monoclinic Hf3ScS6 (No. 12) was studied in r2SCAN+rVV10, where its plasma frequency along a equals 4.65 eV, its plasma frequency along b equals 4.64 eV, its plasma frequency along c equals 3.25 eV and its highest plasma frequency of any direction equals 4.68 eV.
Within r2SCAN+rVV10, cubic Sn2Ir (No. 225) is found to have a plasma frequency along a of 6.06 eV, a plasma frequency along b of 6.06 eV, a plasma frequency along c of 6.06 eV and a highest plasma frequency of any direction of 6.06 eV.